bare ZnO(10-10) in the wurtzite structure, ordered monolayer of the carboxylic acid C13H26O2 (R-COOH → RCOO* + H*, R = dodecyl, H* on a surface anion), coverage 2.98 molecules nm⁻², 1 per surface cell by BEEF-vdW on rev-vdW-DF2 geometries (remark: this kind of calculation missed its lab check; such changes were mostly too negative) → ΔWF upon coating (vacuum-level offset, band bending not included) -0.70 eV
MoF6 adsorbed on amorphous HfO2 (F: 6.7 nm⁻²), non-dissociative adsorption, θ = 0.84 nm⁻² by RPA@PBEsol//r2SCAN+rVV10 (remark: not checked against measurements; one small patch, and a learned potential made the glass; the surface is metastable, as it has a lower form; a bond of the surface opens) → adsorption energy, defined as E(adsorbate/surface) − E(surface) − E(free adsorbate) -1.53 eV
a parallel bilayer of BN sliding from Ab Bc to Ab Ca stacking, at -4% biaxial strain, sites lettered from the bottom, anions in capitals by optB86b-vdW (remark: not checked against measurements) → peak interlayer shear stress τ_max 262 MPa
iridium monosilicide [Pnma], vacancy-assisted Zr migration, at an Ir lattice site with a paired Ir vacancy, cell axes ordered b < a < c by DFT-r2SCAN (remark: not checked against measurements; may not be converged with the cell's size) → solute–vacancy binding energy (positive = attractive) 0.38 eV
monoclinic zirconia [P21/c], Al_Zr–N_O complex, charge -1, spin 1/2, on the O site with 3 Zr at a mean 2.09 Å, about C1 symmetry, nucleus: O with 1 Al at 1.86 Å and 2 Zr at 2.02 to 2.14 Å, 2.76 Å from the atom with the most spin by r2SCAN on HSE06 geometries (remark: this charge is never the stable one; in a test radical the isotropic part was over 25% off the all-electron value) → isotropic part of the ¹⁷O hyperfine tensor -6.59 MHz, anisotropic ¹⁷O hyperfine coupling constant b (A∥ = a + 2b) -3.03 MHz
amorphous 4:1:1 indium-gallium-zinc oxide, In atom (with a share of the trapped electrons; neighbours O at 2.15, 2.20, 2.26, 2.37 and 2.51 Å; nearest metal Ga at 2.81 Å; 1.71 Å from the defect) at an O vacancy with one H 2.6 Å away (charge -1; as H on metal; the missing O was bonded to 3 In and 1 Zn; the metals nearest to the vacant site are Ga at 1.7 Å, In at 1.7 Å, In at 2.5 Å, In at 2.9 Å and Zn at 3.2 Å) by r2SCAN ΔSCF (remark: not checked against measurements; a learned potential made the glass; metals trap two of the electrons, and in HSE06 such forms are almost never as stable as charge +1; without the cell's charged background, about 0.2 eV higher per unit of positive charge) → In 3d XPS binding energy shift vs. the mean over In atoms in the defect-free film -0.31 eV
bare Ru(0001), band of the antisymmetric C-H stretch of CH3 bonded to O (2 modes per cell) at the reacting site before the step OMe* → O* + CH3* (earlier: OMe is adsorbed alone), 1.0 nm² cell by r2SCAN+rVV10 (remark: not checked against measurements) → IIR per cell (E ⊥ surface) 0.0 km/mol
SiBr* on Si-terminated Mo3Si(110) precovered with 17.7 Si*/nm², lateral cell area: 1.35 nm² by RPBE//rev-vdW-DF2 (remark: the same calculation in rev-vdW-DF2 missed its lab check on clean surfaces; the surface itself rearranges; the search may have missed a lower arrangement of the layer) → energy of formation from SiH4(g), HBr(g) and H2(g) -1.14 eV, change in E_ads with respect to the pristine surface (positive = less strongly bound) 0.01 eV
amorphous In-Ga oxide (In:Ga = 1:2), O atom (neighbours Ga at 1.85 Å (which has 5 O), Ga at 1.93 Å (5 O), In at 2.18 Å (5 O)), defect-free, quenched sample 1, 1 eV broadening, energy scale calibrated to ZnO's measured peak by LAK with a full core hole on r2SCAN geometries (remark: not checked against measurements; a learned potential made the glass) → X-ray absorption cross-section σ at O K-edge peak 1 of 3 1.20 Mb, maximum cross-section σ_max of O K-edge absorption peak 2 of 3 0.44 Mb, O K-edge NEXAFS cross section at the 3rd of 3 maxima 0.48 Mb
near-interface N_O plus H in an a-Al2O3/a-InGaZnO4 stack, z = 2.7 Å into amorphous InGaZnO4, with z = 0 at interface 2 by DFT-r2SCAN (remark: one site in one model; the defect moves or rebonds away from this site; an unsure charge correction; the passivant doesn't stay bonded at the defect; includes a wider rearrangement of the stack; its depth differs with its charge; not checked against measurements) → binding energy of H relative to interstitial H at 4.7 Å into the amorphous InGaZnO4, positive for bound, EF at the a-InGaZnO4 midgap -0.96 eV
amorphous 3:1:2 indium-gallium-zinc oxide, H atom (of a hydroxyl; nearest O at 0.979 and 2.03 Å; its O has In at 2.25 Å (which has 5 O), In at 2.27 Å (5 O), In at 2.51 Å (7 O)) at interstitial H (charge +1; as a hydroxyl; nearest metals Zn at 2.5 Å, In at 2.5 Å, In at 2.8 Å, In at 2.9 Å and Ga at 2.9 Å) by LAK on r2SCAN geometries (remark: such values missed their lab check, which had only other elements; a learned potential made the glass) → ²H quadrupole coupling C_Q (eQV_zz/h) 0.258 MHz, ηQ 0.05
Nb4N3 [I4/mmm], O migration by the interstitial mechanism, at rest O takes a site of N and pushes that atom out, at the highest saddle for diffusion within the (001) plane, O next to 6 Nb, host N displaced off the lattice sites by DFT-r2SCAN (remark: rough, from a coarse k-mesh) → relaxation volume 9.4 Å^3
the gas-phase dissociative electron attachment e⁻ + GaMe2(hmds) → GaMe(hmds) + CH3⁻, hmds: bis(trimethylsilyl)amido by PBE0-D3(BJ)//ωB97X-D3(BJ) (remark: not checked against measurements) → thermodynamic threshold (T = 0 K) 3.20 eV
gas-phase dissociation Co(CO)(NO)(py)⁻ → Co(CO)(py) + NO⁻, py: pyridine by ωB97M-V//ωB97X-D3(BJ) (remark: not checked against measurements; spin-contaminated) → ΔE of dissociation at 0 K 2.38 eV
NbN [P-6m2], Zn migration by the vacancy mechanism, on Nb's site, paired with a vacancy of Nb by RPBE on r2SCAN geometries (remark: the same calculation in r2SCAN missed its lab check) → activation energy for diffusion with a frozen-in vacancy concentration 1.73 eV
cleavage of the Si–O bond by H3PO4 in water for the SiF3-OSiH3 cluster model of SiO2, plus 2 explicit H2O, etchant conc. 1 M, proceeding associatively by ωB97M-V/SMD//B3LYP-D4 (remark: this method missed its lab check) → ΔE‡_elec(gas) contribution to ΔG‡ (25 °C) -26.3 kJ mol⁻¹, continuum solvation correction ΔΔG_solv to the free-energy barrier at 25 °C 16.0 kJ mol⁻¹, zero-point vibrational energy (ZPVE) contribution to the Gibbs energy of activation at 25 °C 4.7 kJ mol⁻¹, thermal enthalpy part of the Gibbs energy barrier at 25 °C -1.9 kJ mol⁻¹, entropy term (-TΔS) of the free energy barrier at 25 °C 56.5 kJ mol⁻¹